Al4BP5 [I-4m2, #119] by HSE06 -> volume 19 Å³/atom
CaLaGeSn [Amm2, #38] by PET-MAD-S 1.6 (machine-learned potential) -> volume 29 Å³/atom
SnAgAu4 [Cmmm, #65] by SG4 -> volume 18 Å³/atom
Al2B5N4As3 [Imm2, #44] by r²SCAN+rVV10 -> volume 12 Å³/atom
RuSrTeO6 [P312, #149] by HSE06 -> volume 14 Å³/atom
Ga4Rh2Sc [R-3m, #166] by r²SCAN+rVV10 -> volume 16 Å³/atom
AuGe4GaSb4 [P2, #3], under an applied pressure of 3 GPa by HSE06 -> volume 22 Å³/atom
Ta2TiS2Se4 [P3m1, #156] by LDA -> volume 20 Å³/atom